First-principles data

PET-OMat-S (machine-learned potential) gives Ga4Se3S2 (C2/m) a bulk modulus B of 27 GPa.
r2SCAN-L predicts that Pb2NbTaO6 (P4/mmm) (at 12 GPa) has a N(E) within ~0.2 eV of E_F of 0.407 states/eV per atom.
HISS gives MnPtGe (P63/mmc) a theoretical band gap of 0.00 eV.
HSE06 predicts that ordered CuGa0.5Al0.5TeSe (C2) (remark: doubtful: it includes the strain energy of another functional's geometry) has a ΔE_f of -0.57 eV per atom.
PET-OMAD-S (machine-learned potential) gives Al3Sc4N7 (R3m) a G_H of 155.4 GPa, an E_VRH of 377.9 GPa, a C11 of 446.6 GPa, a C12 of 118.7 GPa, a C13 of 94.57 GPa and a C33 of 485.4 GPa.
vdW-DF2 predicts that orthorhombic tin monoselenide (Pnma) (+2.25% shear, axes [010] and [001]) has an electron effective mass m* of 0.22 mₑ.
SevenNet-l3i5+D3(BJ) (machine-learned potential) gives anticotunnite lithium oxide (under biaxial strain of +3% in the (100) plane, other dimensions fixed) a strain energy per atom of 7.025 meV atom⁻¹ and a ⟨σ_∥⟩ (tension positive) of 4.719 GPa.
PBEsol gives MnPt (P4/mmm) (biaxial ε_∥ = +1%, (100) plane) a largest local magnetic moment (spin contribution) of 3.543 μB, a strain energy per atom of 3.579 meV atom⁻¹ and a ⟨σ_∥⟩ (tension positive) of 4.150 GPa. In the lab, unstrained MnPt (tetragonal, P4/mmm) shows an ordered moment of 4.3 μB (for Mn, 290 K).